Calculated properties

crystal & symmetry & theory & remark & result \\
\hline
Fm-3m NaBr(100) on Pmmm KAuO2(010) & - & r²SCAN+rVV10 & - & work of separation 0.172 J/m2; minimum atom–atom distance between film and substrate 3.41 Å; interfacial dipole shift 0.309 eV \\
I41/amd YSi2(001) on C2/m TaAs2(20-1), fit 2 & - & r²SCAN+rVV10 & - & work of separation 1.65 J/m2; minimum atom–atom distance between film and substrate 2.33 Å; contact potential -0.541 eV \\
BaSnO$_3$ (100)/AcOBr (001) interface & - & r²SCAN+rVV10 & - & work of separation 0.483 J/m2; minimum atom–atom distance between film and substrate 2.88 Å; interfacial dipole shift 1.22 eV \\
CoCr$_2$O$_4$ (111) with a Ta$_3$AlC$_2$ (0001) overlayer & - & r²SCAN+rVV10 with HSE06 band edges & this method failed a lab check: a barrier's change between two metals on one substrate & n-SBH 1.72 eV; p-SBH 2.13 eV \\
TaN (10$\bar{1}$1) (P$\bar{6}$2m)/ZrSe$_3$ (001) interface & - & r²SCAN+rVV10 & - & minimum atom–atom distance between film and substrate 2.59 Å; interfacial dipole shift -0.799 eV \\
ML PdS$_2$/TaC (100) & - & r²SCAN+rVV10 & - & unrelaxed separation energy per unit area 1.14 J/m2; vertical distance between the monolayer and the surface 2.64 Å; work function Φ of the contact 3.65 eV; vacuum level with the sheet relative to that without it 0.819 eV \\
PrCuAl$_3$ intermetallic & I4mm, no. 107 & r²SCAN & - & density ρ 4.96 g/cc; E$_{compound}$ − E$_{competing}$ phases -28 meV atom⁻¹; N(E$_F$) 0.25 per eV per atom \\
BeF$_2$ (10$\bar{1}$1) with a PrCd (110) overlayer & - & r²SCAN+rVV10 with HSE06 band edges & this method failed a lab check: a barrier's change between two metals on one substrate; 4f levels left out & n-SBH 1.68 eV; p-SBH 9.39 eV \\